First-principles data

Hf2C [No. 164]
functional: r²SCAN
average volume of hafnium atoms by Bader partitioning: 17.7 Å3
average volume of carbon atoms by Bader partitioning: 14.0 Å3

Ag9Ca2Ba [No. 166]
functional: r²SCAN
cell volume per atom: 22.3 A^3/atom

C13H7CdNO5 [No. 2]
functional: r2SCAN+rVV10 shifted to the HSE06 gap
real part of the refractive index at 589 nm with the electric field 39° off the b axis: 1.62
refractive index for 589 nm light polarised at an angle of 38° to the a-axis: 1.91
refractive index at 589 nm at 54° to the c axis: 2.25

TaPtBaO6 [No. 149]
functional: r²SCAN
density of states at the Fermi energy including spin-orbit interaction: 0.25 per eV per atom

TiLa3As5 [No. 193]
functional: r²SCAN
interband ε_2 at 3 eV: 12
interband ε_2 at 5 eV: 13

Hg2SrLiF8 [No. 2]
functional: r²SCAN
Fermi-level density of states: 0.45 per eV per atom

Pt3TaLa2Si4 [No. 115]
functional: r²SCAN
remark: metallic, and in good metals electrons carry most of the heat
Pugh's ductility index (B/G): 2.40
longitudinal acoustic velocity: 4.74 km s⁻¹
shear-wave speed c_s: 2.45 km s⁻¹
average elastic wave velocity v_m: 2.75 km s⁻¹
Debye temperature: 308 K
κ_min: 0.76 W/(m·K)

GaZn2MgBa [No. 44]
functional: r²SCAN
Fermi-level density of states: 0.53 per eV per atom

ErTb3Li4Te8 [No. 166]
functional: r2SCAN+rVV10
in-plane electron effective mass m*_ab: 0.38 m_0
electron effective mass along c: 0.51 m_0

Zr3Ru2Pd [P4/mmm]
functional: r²SCAN
Zr–Ru nearest-neighbor distance: 2.81 Å
Zr–Pd nearest-neighbor distance: 2.91 Å

RuMgLa2Ba [No. 123]
functional: r²SCAN
avg. Bader charge (Ba): 0.68 e
avg. Bader charge (La): 0.70 e
avg. Bader charge (Mg): 0.85 e
avg. Bader charge (Ru): -2.88 e

Ca4Rh7Sb6 [Im-3m]
functional: r²SCAN
Rh–Sb nearest-neighbor distance: 2.69 Å
Ca–Rh nearest-neighbor distance: 3.09 Å